Calculations on Ba2ZrTiO6 (space group P4/mmm) (+0.75% uniaxial strain along [110]) with rigid-ion Morse (force field) yield an E_strained − E_unstrained of 0.591 meV per atom and a uniaxial tensile stress (negative in compression) of 1.819 GPa.
Calculations on Sb2SSeTe (space group R3m) ((0001)-plane biaxial strain: +0.75%) with rVV10 yield an E_strained − E_unstrained of 0.798 meV per atom and a ⟨σ∥⟩ (tension positive) of 0.591 GPa.
With r2SCAN, we obtain for Na4LiBr5 (space group I4/mmm) (-1% uniaxial strain along [001]) an E_strained − E_unstrained of 0.365 meV per atom and a uniaxial tensile stress (negative in compression) of -0.468 GPa.
With r2SCAN, we obtain for TaNb3P4 (space group C2) (+0.75% uniaxial strain parallel to [100]) an E_strained − E_unstrained of 1.022 meV per atom and a uniaxial tensile stress (negative in compression) of 2.880 GPa.
With PBEsol, we obtain for TaNbRu2 (space group P4mm) ((110)-plane biaxial strain: +1.5%) (remark: doubtful) an E_strained − E_unstrained of 6.873 meV per atom.
With PET-OMat-S (machine-learned potential), we obtain for BaSrTiPbO6 (space group Pmm2) (+2.4% (001) biaxial strain, out-of-plane dimension fixed) an E_strained − E_unstrained of 14.04 meV per atom and a ⟨σ∥⟩ (tension positive) of 5.901 GPa.
With MACE-MPA-0+D3(BJ) (machine-learned potential), we obtain for AgNO3 (space group R3c) (+2% uniaxial strain parallel to [0001]) (remark: doubtful: it relaxed to a cell whose proportions differ from the given one's by over 8%) an E_strained − E_unstrained of 0.452 meV per atom and a uniaxial tensile stress (negative in compression) of 0.529 GPa.
With Vashishta (force field), we obtain for 4H-SiC (+0.8% uniaxial strain parallel to [1-100]) an E_strained − E_unstrained of 0.688 meV per atom and a uniaxial tensile stress (negative in compression) of 2.647 GPa.
With PET-OMAD-S+D3(BJ) (machine-learned potential), we obtain for CaMg2Sb2 (space group P-3m1) (-1% uniaxial strain along [11-20]) an E_strained − E_unstrained of 0.616 meV per atom and a uniaxial tensile stress (negative in compression) of -0.734 GPa.
Calculations on Ba2Bi2O2Se3 (space group C2/m) (+0.75% uniaxial strain parallel to [010]) with PBEsol yield an E_strained − E_unstrained of 0.281 meV per atom and a uniaxial tensile stress (negative in compression) of 0.526 GPa.
Calculations on B20 RuSi ((001)-plane biaxial strain: -0.75%) with CHGNet 0.3.0 (machine-learned potential) yield an E_strained − E_unstrained of -0.820 meV per atom and a ⟨σ∥⟩ (tension positive) of 0.752 GPa.
Calculations on Sn2Si4C5Ge (space group P3m1) ((0001)-plane biaxial strain: +3%) with PET-OMat-S (machine-learned potential) yield an E_strained − E_unstrained of 21.60 meV per atom and a ⟨σ∥⟩ (tension positive) of 7.947 GPa.
With PBEsol, we obtain for cubic SrTiO3 (space group Pm-3m) (-0.75% biaxial strain in the (001) plane) an E_strained − E_unstrained of 1.824 meV per atom and a ⟨σ∥⟩ (tension positive) of -3.046 GPa.
With Stillinger-Weber (force field), we obtain for Zn2SeTe (space group R3m) (+3% uniaxial strain along [0001]) an E_strained − E_unstrained of 6.694 meV per atom and a uniaxial tensile stress (negative in compression) of 2.796 GPa.
With WC, we obtain for natroxalate (NaCO2) (-0.5% uniaxial strain parallel to [010]) an E_strained − E_unstrained of 0.068 meV per atom and a uniaxial tensile stress (negative in compression) of -0.369 GPa.
Calculations on ZnV2O4 (space group I41/amd) (-1.2% uniaxial strain parallel to [110]) with PET-OMat-S (machine-learned potential) (remark: doubtful) yield an E_strained − E_unstrained of 0.543 meV per atom and a uniaxial tensile stress (negative in compression) of -1.280 GPa.